Calculated properties

The (110) surface of HfZr2Ti2N5 (I4mm) (8.9 Å film) was studied in DFT-r2SCAN (remark: doubtful: it includes the strain energy of another functional's geometry), where its E_surf equals 1.48 J/m².

The (100) surface of MoMn₂B₄ (Immm) (d_slab = 7.5 Å) was studied in BEEF-vdW (remark: doubtful: it includes the strain energy of another functional's geometry), where its E_surf equals 3.13 J/m².